NbN [Fm-3m], under a constant hydrostatic pressure of 4 GPa, in tension along [111], other stresses relaxed, stress and strain counted from the hydrostatic state; r²SCAN (remark: in r2SCAN the structure is unstable, or nearly so, even before it's strained); true tensile stress at 30% strain: 73.9 GPa; true tensile stress at 32.5% strain: 80.8 GPa; true tensile stress at 35% strain: 87.2 GPa; true tensile stress at 37.5% strain: 92.8 GPa; true tensile stress at 40% strain: 97.5 GPa; true tensile stress at 42.5% strain: 101.3 GPa
the aqueous cleavage of the Si-P bond of Si(OH)3-PH2 (a cluster model of phosphorus-doped silicon) by F⁻, 3 further explicit waters, etchant at 1 mol/L, associative path; LC-ωPBE-D3(BJ)/SMD//B3LYP-D4 (remark: this method missed its lab check; the change with temperature is unreliable); log10 of the Eyring rate constant per bond (s⁻¹) at 80 °C and 1 M etchant: 4.1